Computed values

* amorphous In-Ga-Zn oxide (In:Ga:Zn = 3:1:1), In atom (neighbours O at 2.14, 2.18, 2.24, 2.27 and 2.36 Å; H at 1.80 Å; nearest metal Ga at 3.04 Å; 1.8 Å from the defect) at an O vacancy holding one H (charge -1; as H on metal; the missing O was bonded to 3 In; nearest metals In at 1.8 Å, In at 1.9 Å, In at 2.1 Å, Ga at 3.5 Å and In at 3.7 Å): LAK ΔSCF on r2SCAN geometries (remark: not checked against measurements; a learned potential made the glass; it may ionize in a larger cell; metals trap two of the electrons, and in HSE06 such forms are almost never as stable as charge +1; without the cell's charged background, about 0.2 eV higher per unit of positive charge) In 3d BE shift vs. mean In BE of the defect-free film 0.01 eV
* 4H-SiC (P63mc), B on Si's site next to interstitial C, 4H polytype, charge 0, spin 1/2, on the hexagonal site of Si, about Cs symmetry, nucleus: C with 1 B at 1.58 Å and 3 Si at 1.86 to 1.95 Å, 2.49 Å from the atom with the most spin, mean of 2 alike: r2SCAN on HSE06 geometries (remark: in a test radical the isotropic part was over 25% off the all-electron value) ¹³C Fermi contact term a 50.4 MHz, anisotropic ¹³C HFC A_aniso (A∥ = A_iso + 2A_aniso) 3.44 MHz
* C6H6/Mo(321): r2SCAN+rVV10//rev-vdW-DF2 (remark: the same calculation in rev-vdW-DF2 missed its lab check on binding energies) harmonic Gibbs free energy of adsorption at 10 Pa and 200 °C -1.64 eV, harmonic Gibbs free energy of adsorption at 10 Pa and 300 °C -1.38 eV, harmonic Gibbs free energy of adsorption at 10 Pa and 400 °C -1.12 eV
* hcp-Ru symmetric tilt GB, GB plane (10-17), tilt axis [1-210]: DFT-PBEsol (remark: not checked against measurements) work of separation, W_sep 4.92 J/m2
* B in place of one Si atom in the top plane of the Si/Ti-terminated Ti5Si3(0001) surface: rev-vdW-DF2 z(B) − z(top atoms of clean surface) -0.39 angstrom, off-centre displacement of the boron atom 0.50 angstrom, distance between B and the closest Ti atom 2.22 angstrom, B Bader charge -1.57 e, greatest distance moved by a host atom 0.32 angstrom
* SnO2 glass, reaction Sn-O + HF → Sn-F + H-O of one molecule with one Sn-O bond, scission of a representative 2.25 Å bond, with 6 O around the attacked tin and 3 Sn around the leaving oxygen, whose other bonds lie 106° and 118° from it: r2SCAN on r2SCAN+rVV10 geometries (remark: the same calculation in r2SCAN+rVV10 missed its lab check on reaction energies; a learned potential made the glass; other bonds change too; the search is unsure in glasses with a metal; the molecule splits at another bond first) reaction energy ΔE referenced to the isolated molecule and the bare glass, negative if favorable 0.65 eV
* iPrOH adsorbed on bare anatase TiO2(101), not dissociated, surface concentration 0.86E14 cm-2: HSE06-D3//r2SCAN+rVV10 adsorption energy E_ads (negative = exothermic) -1.26 eV
* Si(OEt)4 adsorbed on α-cristobalite SiO2(101) with 4.9 Si-CH3 per nm², not dissociated, surface concentration 0.61E14 cm-2: r2SCAN+rVV10 minimum nonbonded O(ads)···H(surf) distance 2.40 angstrom
* amorphous InGaZnO4 (cooled at 270 K/ps), O atom (bonded to 2 Ga and 1 Zn; 2.50 Å from the defect) at interstitial H (charge -1; as a hydroxyl; nearest metals Zn at 2.5 Å, In at 2.5 Å, In at 2.7 Å, Zn at 2.7 Å and Zn at 2.8 Å): LAK on r2SCAN geometries (remark: such values missed their lab check; a learned potential made the glass; the structure isn't a minimum in HSE06; it may ionize in a larger cell; metals trap two of the electrons, and in HSE06 such forms are almost never as stable as charge +1; includes a lasting rearrangement of the glass) C_Q (e²qQ/h) of ¹⁷O 4.82 MHz
* clean GaAs(001)-c(4×4)β surface, neutral Sn atom on Ga's site, 1.28 nm² supercell: RPBE//r2SCAN+rVV10 (remark: r2SCAN+rVV10 missed its lab check) segregation energy from the ninth atomic layer to the third atomic layer (negative if favourable) -0.57 eV, segregation energy from the ninth atomic layer to the fifth atomic layer (negative if favourable) -0.25 eV, segregation energy from the ninth atomic layer to the seventh atomic layer (negative if favourable) -0.08 eV
* a-InGaZnO (In:Ga:Zn = 2:1:2), O atom (bonded to 2 In and 1 Ga; 3.36 Å from the defect) at an O vacancy holding one H (charge +1; as H on metal; the missing O was bonded to 3 In; nearest metals In at 2.1 Å, In at 2.1 Å, In at 2.6 Å, In at 3.3 Å and Zn at 3.5 Å): DFT-r2SCAN (remark: not checked against measurements; a learned potential made the glass; without the cell's charged background, about 0.2 eV higher per unit of positive charge; with the core hole its sign may differ) initial-state O 1s core-level binding energy shift relative to the O average in the defect-free film 0.11 eV, initial-state O 1s core-level binding energy shift relative to the same atom in the defect-free structure 0.21 eV
* amorphous In-Ga-Zn oxide (In:Ga:Zn = 2:3:1), O atom (bonded to 2 In and 2 Ga at 1.89 to 2.40 Å), defect-free, quenched sample 1: DFT-r2SCAN (remark: such values missed their lab check; a learned potential made the glass) C_Q (e²qQ/h) of ¹⁷O -3.69 MHz, quadrupolar asymmetry 0.83
* cubic SiC (3C, F-43m) with 6.25% of the carbon atoms replaced by phosphorus (3.0×10²¹ cm⁻³), periodic neutral impurities, r2SCAN lattice of the undoped host, spin-orbit coupling neglected: DFT-r2SCAN (remark: the same calculation in HSE06 missed its lab check) theoretical bandgap shift upon doping, measured between the host-like band edges -0.211 eV
* Cu(111) (clean surface), ordered monolayer of the sulfonic acid C18H38O3S (R-SO3H → RSO3* + ½ H2, R = octadecyl), packing density 4.55 molecules/nm², 1 per supercell: rev-vdW-DF2 total number of gauche linkages in the tails 0 per cell, average number of bonds between adsorbate and surface, N_b 3 per molecule, mean bonding distance between oxygen in the molecule and copper in the surface 2.18 angstrom
* regular In-O bond near the a-HfO2/a-In2O3 interface, 0.5 Å into the amorphous In2O3 from interface 1, total charge 0, reaction: among the atoms of In-O + H2, a step that breaks In-O, In-O, In-O, In-O, In-O, In-O and H-H and forms In-O, In-O, In-O, In-H, In-H, In-O, In-O, In-O and O-H: HISS (remark: one path at one site in one model; may include a change elsewhere in the stack; not checked against measurements) formation energy of the initial state from the neutral site and gas-phase H2 1.06 eV, formation energy of the final state from the neutral site and gas-phase H2 0.12 eV
* two-atom system of uncharged Sb and Xe in free space, lowest-energy state found, separate α and β spatial orbitals: scalar-relativistic r2SCAN expectation value of the S² operator with the atoms 3.75 Å apart 3.75, expectation value of the S² operator with the atoms 4 Å apart 3.75